r2SCAN+D3(BJ) gives As substituting for Si in C54 TiSi2 (Fddd) (1 in 24) a mean density of states in a window of roughly ±0.4 eV centred on EF of 0.328 states/eV per atom.

r2SCAN gives a Hg dopant on a Zn site in Sc3Cu2Zn3 (P-62m, #189) (1 of 9 replaced) a mean density of states in a window of roughly ±0.4 eV centred on EF of 0.734 states/eV per atom.

r2SCAN predicts that Ba2AgIn3Sn4 (P-4m2, #115) has a mean density of states in a window of roughly ±0.4 eV centred on EF of 0.333 states/eV per atom.

r2SCAN predicts that yttrium tetraboride (P4/mbm, #127) has a mean density of states in a window of roughly ±0.4 eV centred on EF of 0.109 states/eV per atom.